DFT results

* Ta2TiSiC4 (11-20) surface [P3m1], 8.2 Å film: r2SCAN+SOC (remark: doubtful: it includes the strain energy of another functional's geometry) surface energy per unit area 2.08 J/m²